{"formula": "In₃GaAlN₅", "sg": "R3m", "case": "neutral nitrogen vacancy (V_N) (site 3 of 5), supercell of 30 atoms", "xc": "GGA-PBE", "calculated maximum gap around the Fermi energy [eV]": 0.410, "calculated occupied-unoccupied gap [eV]": 0.000}